Mn–Cd pair (neutral atoms, isolated), lab energies for Mn on stationary Cd, classical scattering off the repulsive wall of the lowest electronic state found; scalar-relativistic r²SCAN (remark: not checked against measurements); nuclear stopping power per unit atomic number density at 149 eV: 285 eV Å²; nuclear stopping power per unit atomic number density at 447 eV: 513 eV Å²; nuclear stopping power per unit atomic number density at 1489 eV: 924 eV Å²; nuclear stopping power per unit atomic number density at 4466 eV: 1480 eV Å²
monoclinic HfO2 (P21/c), interstitial N next to interstitial N, charge +4, Ci symmetry, local vibrational mode: the 2nd highest of 5, shared by the defect's N and N; DFT (r2SCAN) (remark: its lab check passed, but had no case like this); Δω_harm (¹⁴N → ¹⁵N at both defect N sites): -20.8 cm^-1
amorphous phase of In-Ga-Zn-O with 4:2:3 cation stoichiometry, In atom (bonded to 4 O; 2.71 Å from the defect) at interstitial H (charge +1; as a hydroxyl; nearest metals Zn at 2.4 Å, In at 2.5 Å, Zn at 2.6 Å, In at 2.7 Å and Ga at 3.0 Å); DFT (r2SCAN) (remark: not checked against measurements; a learned potential made the glass; without the cell's charged background, about 0.2 eV higher per unit of positive charge; with the core hole its sign may differ); In 1s binding energy shift in the initial-state approximation, relative to the In mean in the pristine film: 0.25 eV; In 1s binding energy shift without final-state effects, relative to the same atom in the absence of the defect: 0.23 eV
CH2CCCHCH2CHC adsorbed on Ir(111); optB88-vdW//rev-vdW-DF2 (remark: the same calculation in rev-vdW-DF2 missed its lab check); formation energy referenced to gas-phase CH4 and H2: 6.26 eV
solid Sn(tBu)2(C5H4NSe)2 (C5H4NSe has SMILES [Se-]c1ccccn1), molecular crystal, space group C2, 1 formula unit per primitive cell; rev-vdW-DF2 (remark: this method missed its lab check on differences between like compounds; probably too high, as the crystal has no thermal expansion or disorder); ΔS_sub(298 K, 1 bar): 229 J/(mol K)
gas-phase silyl group transfer between SiH2Cl2 and SiHCl3 producing SiH2ClSiCl3 and HCl; PW6B95-D3(BJ)//ωB97X-D3(BJ) (remark: not checked against measurements); Δ‡H at 298 K (singlet PES, referenced to separated reactants): 244.3 kJ mol⁻¹
gaseous VOBr2, name: dibromooxovanadium; ωB97M-V//ωB97X-D3(BJ) (remark: not checked against measurements; unsure, as CCSD(T) disagrees); AIE: 9.87 eV; anion vertical electron detachment energy (VEDE): 3.49 eV
cubic InP (F-43m), tungsten at the indium position (WIn), +1 charge state with 2 unpaired e⁻; DFT (r2SCAN); W off-centering distance d_off: 0.01 angstrom